| Crystal | Space group | System | Functional | Net moment [μB/atom] |
|---|---|---|---|---|
| NiTaO4 | I4_1md, tetragonal | (1 1 0)-oriented surface, 11.6 Å film | HSE | 0.17 |